Simulation summary

compound & space group & system & theory & remark & result \\
\hline
the gas-phase ion-pair formation e⁻ + Mo(MeCp) → Mo⁺ + MeCp⁻ + e⁻ & - & - & PBE0-D3(BJ)//ωB97X-D3(BJ) & not checked against measurements & 0 K thermochemical threshold energy 7.73 eV \\
Si(001) 2x1 (rest of the surface covered with Cl) & - & reaction SiF4(g) → SiF3* + F* (dissociative adsorption) at the two atoms of one dimer (bare Si and bare Si), 2.36 nm² cell & r2SCAN+rVV10 & - & length of the new Si-Si bond in the product 2.33 Å; F–Si interatomic distance for the new bond in the product structure 1.60 Å \\
O–Zr pair (neutral atoms, isolated) & - & lowest electronic state found, classical scattering by the repulsive part of the potential, by centre-of-mass energy & scalar-relativistic Hartree-Fock & not checked against measurements & momentum-transfer cross section at 100 eV 2.57 Å²; momentum-transfer cross section at 300 eV 1.60 Å²; momentum-transfer cross section at 1000 eV 0.790 Å²; momentum-transfer cross section at 3000 eV 0.352 Å² \\
aqueous cleavage of the Si-Ge bond of Si(OSiH3)3-GeH3 (a cluster model of SiGe under its native oxide) by water & - & 3 further explicit waters, in pure water, associative path & LC-ωPBE-D3(BJ)/SMD//B3LYP-D4 & this method missed its lab check; in ωB97M-V/SMD it lies below a neighboring minimum, so is no barrier from that side & free energy of the third activated complex (H transfer) relative to the sum of the individual reactant free energies at 25 °C 59.3 kJ/mol \\
4H-SiC (space group P6₃mc) with 0.781% of the Si atoms replaced by Ga (3.8×10²⁰ cm⁻³) & - & periodic array of neutral dopants, site beside 4 C (hexagonal), at the undoped r2SCAN lattice, site symmetry 3m, no spin-orbit coupling & DFT (r2SCAN) & not checked against measurements & calculated undoped band-gap energy E_g0 2.605 eV \\
amorphous SiO2 with 4.1×10¹⁴ OH/cm² & - & reaction O-H* + HfCpCl3 → O-Hf(C5H5)Cl2* + HCl (HfCpCl3 = trichloro(cyclopentadienyl)hafnium), 1.45 nm² cell, gas at 10 Pa & transition-state theory on ωB97M-V//r2SCAN+rVV10 & not checked against measurements; one patch of a glass that a learned potential made; the slab has a lower form & k_B T² d ln k_des/dT for the gaseous product at 250 °C 0.25 eV; log10 of the desorption rate constant of the gaseous product in s⁻¹ at 250 °C 12.0 \\
third transition state in the aqueous cleavage of the Si-N bond of Si(NHSiH3)2(OH)-NHSiH3 (a cluster model of silicon nitride) by HF with H3O⁺ & - & 3 further explicit waters, etchant at 1 mol/L, its parts already together, associative path; at this point: Si-N breaks & ωB97M-V/SMD//B3LYP-D4 & - & Wiberg bond order between the central Si and the leaving N 0.14; intrinsic atomic orbital (IAO) charge on the Si center 1.88 e; IAO partial charge of the leaving nitrogen atom -1.00 e \\
wurtzite ZnO & P63mc & Ag on Zn's site, charge 0, spin 1/2, about C3v symmetry, nucleus: Zn with 4 O at 1.94 to 1.98 Å, 3.3 Å from the atom with the most spin, mean of 6 alike & hybrid DFT (HSE06) & the isotropic part lacks core polarization & principal component of A(⁶⁷Zn) with the smallest absolute value -1.39 MHz; middle ⁶⁷Zn A-tensor principal value (ordered by magnitude) -1.51 MHz; ⁶⁷Zn A-tensor principal value (largest by magnitude) -1.74 MHz \\
atomic O adsorbed on Mo(110) precovered with 2.7 N(CH3)2 per nm² & - & 1.12 nm² cell & RPBE//rev-vdW-DF2 & the same calculation in rev-vdW-DF2 missed its lab check on clean surfaces & formation energy referenced to gas-phase H2O and H2 -1.44 eV; coverage-induced change in adsorption energy from the clean surface (positive if weaker) -0.03 eV \\
gas-phase dipolar dissociation e⁻ + B(SH) → B⁺ + SH⁻ + e⁻ & - & - & CCSD(T)//ωB97X-D3(BJ) & not checked against measurements & 0 K thermochemical threshold energy 10.05 eV \\
unsupported 6-cation-layer HfO2 (010) slab cleaved from the antipolar Pbca phase & - & indexed on a 10.0 × 5.2 × 5.0 Å cell, bare & r2SCAN on r2SCAN+rVV10 geometries & not checked against measurements & surface energy (mean of both faces) 2.0 J m⁻²; ΔE_tot w.r.t. the bulk P21/c phase 554.8 meV per cation; E(parent bulk) − E(monoclinic P21/c bulk) 44.1 meV per cation; absolute electrostatic potential energy difference between the vacuum regions on either side of the slab 0.00 eV \\
Cl-covered Ru(0001) at a coverage of 1.3 Cl atoms/nm², starting from the clean surface & - & 0.76 nm² cell & r2SCAN+rVV10 & from a provisional projection & average Cl-Ru ICOHP for added Cl at an fcc hollow site bonded to 3 Ru -1.84 eV; ICOBI_avg(Cl–Ru) for fcc-hollow Cl adatoms each bound to 3 Ru 0.27 \\
anatase TiO2 with 1 Mg for Ti and 1 O vacancy in 12 formula units & - & lowest arrangement found, stress-free, space group P1, the ideal anatase cell's axes a ≤ b, single domain at 0 K and fixed strain & DFT (PBEsol) & the same calculation in r2SCAN+rVV10 missed its lab check & Tr(ε_static)/3 38.2; total (electronic + ionic) dielectric constant along a 45.5; static dielectric constant along b 45.1; static ε_r along c 24.1 \\
second intermediate in the aqueous cleavage of the Si-O bond of Si(OH)3-OSiH3 (a cluster model of SiO2) by water & - & 3 further explicit waters, in pure water, associative path; at this point: adduct & B3LYP-D4/C-PCM & - & Si–O(leaving group) distance 1.758 Å \\
a free-standing (100) film of 3 cation layers cut from antipolar orthorhombic (Pbca) ZrO2 & - & indexed on a 10.1 × 5.3 × 5.1 Å cell, bare & one-shot HSE06 on r2SCAN+rVV10 orbitals and geometries & not checked against measurements; it may have no barrier to the lower form; only metastable & surface energy (mean of both faces) 2.0 J m⁻²; ΔE_tot w.r.t. the bulk P21/c phase 1184.5 meV per cation \\
gas-phase dissociation AlCl2(NEtMe) → AlCl2 + NEtMe & - & - & ωB97M-V//ωB97X-D3(BJ) & not checked against measurements & dissociation energy at 0 K 4.01 eV \\
a-InGaZnO (In:Ga:Zn = 5:1:3) & - & O atom (bonded to 2 In and 2 Zn; 2.70 Å from the defect) at interstitial H (charge -1; as H on metal; nearest metals Zn at 1.7 Å, In at 2.0 Å, In at 3.0 Å, Zn at 3.1 Å and In at 3.5 Å) & DFT (r2SCAN) & such values missed their lab check; a learned potential made the glass; usually not the lowest form at this charge & NQCC C_Q for ¹⁷O 3.60 MHz; quadrupole asymmetry parameter η 0.36 \\
the gas-phase dissociative ionization e⁻ + BCl2(OtBu) → BCl(OtBu) + Cl⁺ + 2 e⁻ & - & - & PBE0-D3(BJ)//ωB97X-D3(BJ) & not checked against measurements & 0 K thermochemical threshold energy 17.96 eV \\
wurtzite AlN & P63mc & C on N's site next to interstitial H, charge -1, spin 1/2, about Cs symmetry, nucleus: N with 4 Al at 1.87 to 1.90 Å, 2.62 Å from the atom with the most spin & r2SCAN on HSE06 geometries & this charge is never the stable one; in a test radical the isotropic part was over 25% off the all-electron value & isotropic hyperfine parameter A_iso of ¹⁴N 9.54 MHz; b(¹⁴N) in A∥ = a + 2b 1.70 MHz \\
interstitial O in amorphous In-Zn oxide (In:Zn = 5:1) & - & at a site where it rests at charge 0 as a peroxide ion, with O bonded to In at 2.13 Å, In at 2.21 Å, and O bonded to In at 2.14 Å, In at 2.33 Å, In at 2.63 Å, Fermi level at the conduction band minimum, against ½O2 & HISS & a learned potential made the glass; not checked against measurements, and a related check on crystals missed; one site in one model & E_form, charge state 0 1.02 eV; E_form, charge state -2 -0.80 eV \\
wurtzite AlN with Li on 4.17% of the cation sites and Ti on 8.33% of the cation sites & - & stress-free, one quasi-random Al42Ti4Li2N48 cell, single domain & DFT (r2SCAN) & not checked against measurements & e33 1.58 C m⁻²; e31 -0.54 C m⁻²; e15 -0.25 C m⁻²; e31,f piezoelectric coefficient of a substrate-clamped film -1.08 C m⁻² \\
Al–N bond scission in aqueous Al(OH)2(H2O)-NHAl(OH)2(H2O), a molecular model of AlN, by H2O with the aid of NH3 & - & 3 further explicit waters, etchant at 1 mol/L, hydrolysis & ωB97M-V/C-PCM//B3LYP-D4 & this method missed its lab check; includes the metal's uptake of water; the metal may hold too few waters; forms with a further bridge, which can be much lower, were left out & G(reactant complex) − G(separated reactants) at 25 °C -27.4 kJ/mol; Gibbs energy of the transition state relative to the separated reactants (Al-N breaks and H transfer, 25 °C) 16.4 kJ/mol; product-complex free energy at 25 °C, referenced to the free reactants -69.3 kJ/mol \\
TaN & #187 & unsupported nanowire of diameter 1.23 nm with its axis along [10-10], made, 56 atoms per repeat, as Ta28N28 & PBEsol on rescaled r2SCAN geometries & not checked against measurements & energy ΔE above the bulk crystalline phase (T = 0 K) 0.787 eV atom⁻¹; excess energy normalized by the nominal surface area at 0 K 3.63 J m⁻² \\
N on O's site in amorphous In-Ga-Zn oxide (In:Ga:Zn = 2:2:1) & - & at an O site originally bonded to Ga at 1.79 Å, In at 2.10 Å, In at 2.12 Å & HISS & a learned potential made the glass; not checked against measurements, and a related check on crystals missed; a single hole may be bound too weakly; one site in one model & charge-state transition level (+1/0) under the CBM 2.48 eV; charge-state transition level (0/-1) under the CBM 0.70 eV; charge-state transition level (+1/0) referenced to the VBM 1.17 eV; charge-state transition level (0/-1) referenced to the VBM 2.95 eV \\